First-principles data

Calculations on LaPd$_2$Au (P4/mmm) with r²SCAN yield an average volume per atom of 20 Å³/atom. With r²SCAN, we obtain for FePdPtAg (P4mm) an elastic stiffness C11 of 230 GPa, an elastic stiffness C12 of 103 GPa, an elastic stiffness C13 of 150 GPa, an elastic stiffness C33 of 195 GPa, an elastic stiffness C44 of 74.6 GPa and an elastic stiffness C66 of 50.2 GPa. With r2SCAN+rVV10, we obtain for Ag$_3$NpBr$_8$ (R$\bar{3}$m) a Np-site μ$_{spin}$ magnitude (incl. SOC) of 2.81 μ_B, a Br-site μ$_{spin}$ magnitude (incl. SOC) of 0.08 μ_B and a net spin moment with SOC of 1.90 μB per formula unit. Calculations on Na2Pd(SO4)2 (P-1) with r²SCAN yield a splitting of the top two valence bands of 0.12 eV.